DFT results

## LaBiSc2O6 (R32), on the lattice of LaBiAl2O6
DFT-PBEsol results
mean nearest-neighbour distance: 1.997 Å
average distance from the Sc site to its 6 nearest neighbors: 1.943 Å

## CdGeO₆Ti₂ (No. 146)
DFT-PBE results
atomic volume: 12.6 Å³ per atom

## B2AlP2As (P3m1), -1.2% uniaxial strain along [0001]
DFT-PBE results
energy difference ΔE with respect to the unstrained lattice: 2.048 meV atom⁻¹
uniaxial tensile stress (negative in compression): -3.349 GPa

## MoPtSi (No. 216)
DFT-PBEsol results
atomic volume: 16.8 Å³ per atom

## lithium tetraiodoaluminate (No. 109)
DFT-r2SCAN results
calculated electronic band gap: 1.62 eV

## wurtzite zinc(II) selenide (No. 186)
SevenNet-l3i5 (machine-learned potential) results
heat of formation: -0.71 eV per atom
lab value: ZnSe (F-43m): formation enthalpy -163 kJ/mol (298 K)

## HfTiCu2Ge2 (Cmmm)
PET-MAD-S 1.6 (machine-learned potential) results
compression modulus: 134 GPa

## As₂CoMnNa₂ (No. 115)
DFT-PBEsol results
remark: doubtful
electronic DOS in a window of about ±0.2 eV centered on the Fermi energy: 0.661 states/eV per atom
spin polarization near E_F: -5.40 %
maximum spin magnetic moment on a single atom: 2.344 Bohr magnetons

## L10 NiPt, at p = 16 GPa
AM05 results
calculated electronic band gap: 0.00 eV
lab value: Pt0.5Ni0.5 (alloy, disordered fcc, Fm-3m) at ambient pressure: band gap 0 eV (a metal, no gap)

## anatase TiO2 (I41/amd), +3% biaxial strain in the (100) plane
DFT-PBEsol results
remark: doubtful
hole effective mass m_h* harmonically averaged over directions: 1.478 m_0
lab value: unstrained TiO2 (anatase, I41/amd): hole mass 0.8 m_e

## PtSSe₃Ti (No. 156)
SevenNet-0 (machine-learned potential) results
remark: doubtful: it includes the strain energy of another functional's geometry
heat of formation: -0.77 eV per atom

## Pb2ZrTiO6 (Fm-3m)
HSE03 results
calculated minimum direct energy gap: 3.720 eV

## BiS₃Sb (No. 160), +3% uniaxial strain parallel to [1-100]
PBE+D3(BJ) results
lattice parameter along the a axis: 4.026 Å
unit-cell parameter c: 26.92 Å
crystal density: 5.737 g/cm3
mean nearest-neighbour distance: 2.732 Å
minimum distance from S to its nearest neighbors: 2.663 Å
longest S–X distance (X = first-shell neighbor): 2.971 Å

## PPbSe₃, two-dimensional crystal
DFT-PBEsol results
VBM depth below vacuum: 5.58 eV

## O₅TaV (No. 25)
DFT-PBEsol results
heat of formation: -2.60 eV per atom

## silicon (No. 12), at p = 10 GPa
DFT (LDA) results
electronic DOS in a window of about ±0.4 eV centered on the Fermi energy: 0.359 states/eV per atom